Compound  Space group  Case  Functional  Remark  Cleavage energy [J/m^2]
Ag1 F6 Si1  P-1  two-dimensional (2D) nanosheet, 2 monolayers  PBE+D3(BJ)  -  0.39
monoclinic InSe  -  two-dimensional (2D) nanosheet, thickness 1 layer  MACE-MPA-0+D3(BJ) (machine-learned potential)  -  0.48
poitevinite (H2CuSO5)  -  two-dimensional (2D) nanosheet, 2 monolayers  PBE+D3(BJ)  doubtful  0.80
1T-HfS2  -  two-dimensional (2D) nanosheet, 5 monolayers  PET-OMAD-S+D3(BJ) (machine-learned potential)  -  0.70